Simulation summary

Formula; Symmetry; System; Functional; Remark; Theoretical band gap Eg [eV]
Cs2HI; P4/mbm; -0.5% biaxial strain in the (001) plane; HSE06@PBE; -; 3.83
C38H40Cl6N6O2S2; P-1; at 2 GPa; HSE06+D3(BJ); -; 1.01
tetragonal CHN; -; 1 GPa; vdW-DF-cx; -; 6.61
Cu2PbS3; Cc; -; HSE; -; 0.00
ordered Cu₂GeTe₀.₅S₀.₅Se₂; #8; -2% (010) biaxial strain; HSE; -; 0.98
AsPTe₃; #12; -; optB86b-vdW; doubtful: the gap is so narrow that the bands may be crossed or inverted; 0.05
KRb2Ag3BiSb; R3m; -; DD-RSH-CAM; -; 1.80
uranium rhodium silicide (URh₂Si₂); #69; +0.75% (110) biaxial strain; HSE; -; 0.00